Computed values

| Compound | Symmetry | System | Functional | Mean relative phonon linewidth at 100 K (BTE, r2SCAN+U) [%] | Relative contribution of phonon coherences to the lattice thermal conductivity at 100 K (BTE, r2SCAN+U) [%] |
|---|---|---|---|---|---|
| ordered W0.5Mo0.5O2 | Cmmm | temperature: 100 | Boltzmann equation in r2SCAN+U | 0.09 | 0.02 |